* RuAl(110) slab, Al/Ru-terminated, with adsorbed atomic Cl: RPBE//rev-vdW-DF2 (remark: the same calculation in rev-vdW-DF2 missed its lab check on binding energies) G_ads (harmonic), 10 Pa, 200 °C -2.13 eV, G_ads (harmonic), 10 Pa, 300 °C -1.92 eV, G_ads (harmonic), 10 Pa, 400 °C -1.72 eV
* clean TiN(100) surface after uptake of 1.4 S atoms/nm², reaction H2S(g) → S(surface) + H2(g), 0.71 nm² surface cell: RPBE//r2SCAN+rVV10 (remark: not checked against measurements; a rebuilt layer, which a real surface needn't reach) mean energy of reaction for building up this coverage from zero -0.55 eV